First-principles data

Pb8C7Ge (space group P3m1), P = 6 GPa by rev-vdW-DF2 => density of electronic states g(E) within roughly 0.4 eV on either side of the Fermi level 0.210 states/eV per atom
Co5RuZrGe6 (space group Cmm2), +3% biaxial (010) strain at constant perpendicular cell length by PBE => density of electronic states g(E) within roughly 0.4 eV on either side of the Fermi level 0.858 states/eV per atom
Mo2HfN3 (space group P63/mmc) by RPBE => density of electronic states g(E) within roughly 0.4 eV on either side of the Fermi level 0.335 states/eV per atom
zeta phase Zn13Fe by r2SCAN => density of electronic states g(E) within roughly 0.4 eV on either side of the Fermi level 0.264 states/eV per atom
MoReS4 (space group P-3m1), in the TaMoS4 lattice by PBE => density of electronic states g(E) within roughly 0.4 eV on either side of the Fermi level 0.496 states/eV per atom
SnGe2Sb2Te6 (space group R3m) by r²SCAN+rVV10 (remark: doubtful: the average over energy may be far from the value at the Fermi level itself, and can even change the other way) => density of electronic states g(E) within roughly 0.4 eV on either side of the Fermi level 0.201 states/eV per atom
WRuO5 (space group P4/nmm) by PBEsol => density of electronic states g(E) within roughly 0.4 eV on either side of the Fermi level 0.354 states/eV per atom, spin polarisation in the vicinity of the Fermi level -10.14 %, largest local magnetic moment (spin contribution) 0.080 μ_B, energy per atom referenced to the I4mm atomic arrangement -61.16 meV atom⁻¹
Nb8Ni2SnSi (space group P422), +2.25% biaxial strain in the (110) plane by LDA => density of electronic states g(E) within roughly 0.4 eV on either side of the Fermi level 0.946 states/eV per atom
Al7LaN8 (space group P4/mmm), in the InAl7N8 lattice by PBEsol => density of electronic states g(E) within roughly 0.4 eV on either side of the Fermi level 0.078 states/eV per atom
Al3Ga3NSb5 (space group Pmm2) by PBE => density of electronic states g(E) within roughly 0.4 eV on either side of the Fermi level 0.146 states/eV per atom
AuLaCaSi3 (space group Amm2), in the BaLaAuSi3 lattice by r2SCAN (remark: doubtful) => density of electronic states g(E) within roughly 0.4 eV on either side of the Fermi level 0.365 states/eV per atom
TaNb2V3N6 (space group Pm), -1% uniaxial strain along [010] by PBEsol => density of electronic states g(E) within roughly 0.4 eV on either side of the Fermi level 0.175 states/eV per atom, total energy per atom referenced to zero strain 1.636 meV atom⁻¹, uniaxial stress σ (positive in tension) -5.360 GPa
NiCoSi4 (space group C2/m), ε_biax = +3% in the (001) plane by PBEsol (remark: doubtful: the average over energy may be far from the value at the Fermi level itself, and can even change the other way) => density of electronic states g(E) within roughly 0.4 eV on either side of the Fermi level 0.198 states/eV per atom
RuCo4Si10 (space group I4/mmm) by r2SCAN => density of electronic states g(E) within roughly 0.4 eV on either side of the Fermi level 0.368 states/eV per atom
NbW3Se8 (space group P-6m2) by rev-vdW-DF2 (remark: doubtful) => density of electronic states g(E) within roughly 0.4 eV on either side of the Fermi level 0.224 states/eV per atom
NiCo3Si8 (space group R-3m), ε_biax = +3% in the (0001) plane by PW91 => density of electronic states g(E) within roughly 0.4 eV on either side of the Fermi level 0.315 states/eV per atom
ordered Ta0.125Nb0.875N (space group Pmm2), +4.5% [010] uniaxial strain by TPSS => density of electronic states g(E) within roughly 0.4 eV on either side of the Fermi level 0.177 states/eV per atom
Al8Mn4Lu (space group I4/mmm), P = 2 GPa by optB86b-vdW => density of electronic states g(E) within roughly 0.4 eV on either side of the Fermi level 0.646 states/eV per atom
NbTa2VO8 (space group Cmm2), ε_biax = -1% in the (001) plane by LDA => density of electronic states g(E) within roughly 0.4 eV on either side of the Fermi level 0.476 states/eV per atom, spin polarisation in the vicinity of the Fermi level 23.68 %, largest local magnetic moment (spin contribution) 1.961 μ_B
W2MoN3 (space group P3m1), +2% biaxial strain in the (0001) plane by rVV10 => density of electronic states g(E) within roughly 0.4 eV on either side of the Fermi level 0.750 states/eV per atom, average in-plane normal stress (+ tensile, − compressive) 6.592 GPa
MnCr2P3 (space group P-3m1), in the Cr2MnAs3 lattice by PBE => density of electronic states g(E) within roughly 0.4 eV on either side of the Fermi level 0.696 states/eV per atom, spin polarisation in the vicinity of the Fermi level 14.75 %, largest local magnetic moment (spin contribution) 2.686 μ_B
MoTeO6 (space group Pmn21), +2% biaxial strain in the (010) plane, other dimensions held by rev-vdW-DF2 (remark: doubtful) => density of electronic states g(E) within roughly 0.4 eV on either side of the Fermi level 0.186 states/eV per atom
Mo3ReS8 (space group Pmm2), -2% biaxial strain in the (010) plane by PBE+D3(BJ) => density of electronic states g(E) within roughly 0.4 eV on either side of the Fermi level 0.226 states/eV per atom, total energy per atom referenced to zero strain 10.89 meV atom⁻¹, average in-plane normal stress (+ tensile, − compressive) -5.107 GPa
MoV3S8 (space group C2/m) by rev-vdW-DF2 => density of electronic states g(E) within roughly 0.4 eV on either side of the Fermi level 0.790 states/eV per atom